rs-Al0.67Sc0.33N doped with 8.33 cation% Zn and 8.33 anion% O, fully relaxed, single Al28Sc16Zn4N44O4 SQS by DFT (PBEsol) (remark: the same calculation in r2SCAN+rVV10 missed its lab check) → ΔE relative to wurtzite 58.6 meV per formula unit
first transition state in the aqueous cleavage of the Si-O bond of Si(C2H5)(CH3)2-OSiH3 (a cluster model of a silylated oxide or low-k film) by HF2⁻, 3 further explicit waters, etchant at 1 mol/L, associative path; at this point: Si-F forms by B3LYP-D4/C-PCM → Si–O_LG distance (LG: leaving group) 1.816 Å, modulus of the imaginary frequency ω_i 103 cm⁻¹, Si···F distance for the bond being formed 2.209 Å, angle between the incoming and leaving groups at the reaction center 179 °
SrF2 surface with (111) orientation, reaction Sr(CF3COO)2* → Sr vacancy + Sr(CF3COO)2(g) at a top Sr atom (originally bonded to 7 F), A = 1.29 nm² per surface cell by ωB97M-V//r2SCAN+rVV10 (remark: not checked against measurements) → ΔE_des of the etch product 6.05 eV
C on N's site with added H near the interface of pseudomorphic Al0.25Ga0.75N on GaN(0001), interface 1 (Al0.25Ga0.75N on Ga-polar GaN(0001)), 4.2 Å into the GaN by DFT (r2SCAN) (remark: one site in one model; shallow levels aren't counted) → lowest-energy charge state over the entire GaN bandgap 0.00 e
α-cristobalite SiO2(101) with 4.9 single silanols per nm², band of the antisymmetric N-C stretch of CH3 bonded to N (mixed with the rock of CH3 bonded to N; one mode per cell) at the reacting site after the step O-H* + SiMe2(NMe2)2 → O-SiMe2(NMe2)* + HNMe2, 1.6 nm² cell by DFT (PBEsol) (remark: not checked against measurements; the product may have lower forms; rough, from few k-points) → total in-plane IR intensity per cell (both components added) 30 km/mol
a-In-Zn-O (cation ratio In:Zn = 1:3), O atom (bonded to 1 In and 3 Zn at 1.97 to 2.18 Å), defect-free quenched configuration #7 by DFT (r2SCAN) (remark: such values missed their lab check; a learned potential made the glass) → ¹⁷O NMR quadrupolar coupling parameter C_Q 3.57 MHz, EFG asymmetry parameter η 0.37
Sb-doped rocksalt AlN with 4.17% of the cation sites substituted, fully relaxed, single Al46Sb2N48 SQS by DFT (r2SCAN) (remark: the same calculation in r2SCAN+rVV10 missed its lab check) → ΔE relative to wurtzite 442.4 meV per formula unit
perovskite compound KTaO3, (110) film at -2% biaxial strain, space group Cmmm by G0W0@PBEsol on r2SCAN+rVV10 geometries (remark: not checked against measurements) → calculated band gap 3.81 eV
gaseous FeOF, name: fluorooxoiron by binary-encounter-Bethe (BEB) theory on Hartree-Fock orbitals with an ωB97M-V threshold (remark: not checked against measurements; its ionization threshold is unsure; a ground state's spin is unsure) → peak position of the electron-impact ionization cross section 104 eV
amorphous In-Zn oxide (In:Zn = 2:1), O atom (bonded to 3 In at 2.02 to 2.13 Å), defect-free, quenched sample 7 by HSE06 on r2SCAN geometries (remark: such values missed their lab check; a learned potential made the glass) → ¹⁷O NMR quadrupolar coupling parameter C_Q 4.43 MHz
Ni2Al3 (P-3m1), interstitial Cl, lowest-energy site, Cl referenced to gas-phase Cl2 by RPBE on rescaled r2SCAN geometries (remark: not checked against measurements; the lowest interstitial has a host atom off its site, which may take a high barrier to reach; in the undisturbed crystal it would dissolve less, bind to vacancies much more strongly and perhaps move faster) → heat of solution without zero-point correction 2.03 eV, E_sol incl. r2SCAN ZPE 2.05 eV
InAl3P4 (P-43m), Ni on Al's site, an ordered alloy by r2SCAN with HSE06 band edges (remark: such peaks were too low in GaN; this method missed its lab check on levels) → emission maximum assuming radiative electron capture by a center of charge 0 1.19 eV